First-principles data

compound; space group; system; method; remark; result
atomic F adlayer on Si/Ti-terminated Ti5Si3(0001); -; 1.44 nm² cell; rev-vdW-DF2; the program warned about an electronic state; "WF at 0.7 per nm² 4.47 eV; mean Bader partial charge summed over each adsorbate, at 0.7 adsorbates per square nanometer -0.79 e; WF at 2.1 per nm² 4.35 eV; mean Bader partial charge summed over each adsorbate, at 2.1 adsorbates per square nanometer -0.79 e"
low quartz (SiO2); -; Fe substituting for Si, charge +1, spin 3/2, about C2 symmetry; PBEsol on HSE06 geometries; -; "total spin population on the Fe atoms 2.20 electrons; total spin population on the O atoms 0.74 electrons; total spin population on the Si atoms 0.06 electrons"
Rh; Fm-3m; B–vacancy complex, B next to 5 Rh; r2SCAN+rVV10 on rescaled r2SCAN geometries; not checked against measurements; "binding energy of interstitial boron to the vacancy excluding ZPE (positive for attraction) 0.72 eV; vacancy trap binding energy for the boron interstitial (attraction positive, r2SCAN ZPVE included) 0.75 eV"
isolated neutral Nb–Lu atom pair; -; lowest electronic state found, head-on collision, by centre-of-mass energy; scalar-relativistic r2SCAN; not checked against measurements; "distance of closest approach r0 at E = 1 eV 1.887 Å; distance of closest approach r0 at E = 3 eV 1.786 Å; distance of closest approach r0 at E = 10 eV 1.608 Å; distance of closest approach r0 at E = 30 eV 1.406 Å; distance of closest approach r0 at E = 100 eV 1.153 Å; distance of closest approach r0 at E = 300 eV 0.929 Å"